First-principles data

- F6 I1 Na1 (R-3, rhombohedral): HLE16 average high-frequency dielectric constant 2.208, n_∞ (orientational average) 1.486, linear birefringence (e-ray index minus o-ray index) 0.041